According to r2SCAN+rVV10, Ba2YInSe5 (Cmc21) has a bulk modulus of 40 GPa.
At the r2SCAN level, Bi₂O₂Se (I4/mmm) shows a bulk modulus of 87 GPa.
At the r2SCAN level, ordered Ba₀.₇₅Ca₀.₂₅O (R3̄c) shows a bulk modulus of 68 GPa.
At the r2SCAN+rVV10 level, Ga2SiTe (I-42d) shows a bulk modulus of 59 GPa.
At the r2SCAN+rVV10 level, Ba₃Bi₂O₆ (I4/mmm) shows a bulk modulus of 82 GPa.
At the r2SCAN level, Sr₂Rh₁₂Si₇ (P6̄) shows a bulk modulus of 184 GPa.
According to r2SCAN, Pd₇Se₂ (P2₁/c) has a bulk modulus of 145 GPa.
According to r2SCAN, CsS₃ (P1̄) has a bulk modulus of 12 GPa.
At the r2SCAN+U+rVV10 level, Ba2TiOF6 (Cc) shows a bulk modulus of 68 GPa.
At the r2SCAN level, ThTi2O6 (C2/m) shows a bulk modulus of 161 GPa.
According to r2SCAN, MnPt₂Se₆ (C2/m) has a bulk modulus of 27 GPa.
At the r2SCAN level, CdFe₂O₄ spinel ferrite shows a bulk modulus of 170 GPa.
At the r2SCAN level, LuMgPb (I4/mmm) shows a bulk modulus of 60 GPa.
According to r2SCAN+rVV10, Li₂GeTe₃ (Cmc2₁) has a bulk modulus of 25 GPa.
At the r2SCAN+U level, CuFeO₃ (P2/m) shows a bulk modulus of 167 GPa.
At the r2SCAN level, ZrCoBe (Cmcm) shows a bulk modulus of 154 GPa.